Computed values

Calculations on Ba2AsF in P2_1/c with evGW0 yield a computed energy band gap of 2.5 eV.

With GGA-PBEsol, we obtain for Li2PbGeTe4 in I-42m (remark: without spin-orbit coupling) a computed energy band gap of 0.2 eV.

Calculations on Mg8Zn3GaSe12 in Cm with HSEsol yield a computed energy band gap of 1.0 eV.

With r²SCAN, we obtain for Ag2Hg2SiSe3S2 in C2 a computed energy band gap of 0.7 eV.

Calculations on PdPtSi2 in Pmn21 with r²SCAN yield a computed energy band gap of 0.0 eV.

Calculations on SrY8Si9 in Cmcm with LDA yield a computed energy band gap of 0.0 eV.

With HSE, we obtain for BaSnGe3O9 in P-6c2 a computed energy band gap of 4.8 eV.

With DD-r²SCANH with spin-orbit coupling, we obtain for ZnAl2As2Te in Cmc2_1 a computed energy band gap of 2.5 eV.